| crystal | system | method | mean bond length from Mn to the ligand's phosphoryl O [Å] | mean bond length from Mn to hydroxide [Å] | mean bond length from Mn to water [Å] | number of hydrogen bonds donated to the outer waters | number of hydrogen bonds accepted from the outer waters |
|---|---|---|---|---|---|---|---|
| aqueous [Mn(C2H5O7P2)(OH)(H2O)3]⁻ | octahedral, quintet, ligand bound by 2 phosphoryl O, protonated at alcohol O and phosphoryl O; ligand, in any protonation state: 1-hydroxyethane-1,1-diphosphonate | B3LYP-D4/C-PCM with 12 explicit outer waters | 1.929 | 1.877 | 2.188 | 5 | 9 |